Computed values

| compound | space group | functional | result | measured |
|---|---|---|---|---|
| β-tungsten oxide (W10O29) | - | DFT-r2SCAN | ρ 7.10 g/cm^3; ΔE vs. competing phases 4 meV atom⁻¹; cohesive energy 6.46 eV atom⁻¹; D(EF) 0.10 per eV per atom | density 7.16 g/cm³ (monoclinic, X-ray density) |
| LiLa2TaO6 | P21/c | DFT-r2SCAN | ρ 7.21 g/cm^3; ΔE vs. competing phases 3 meV atom⁻¹; cohesive energy 6.84 eV atom⁻¹ | - |